DFT results

1. La2Y3ScS9 (space group P3m1): r2SCAN me* 2.29 m_0
2. IrLu3O6 (space group R-3, No. 148), keeping the Sc3IrO6 lattice: r2SCAN me* 2.50 m_0
3. C10H10Br2O2 (space group Cc, No. 9), at p = 2 GPa: HSE06+D3 (remark: doubtful) me* 2.20 m_0
4. Ga2Se2Te (space group P1, No. 1), +1.2% equibiaxial strain in (001): r2SCAN me* 0.18 m_0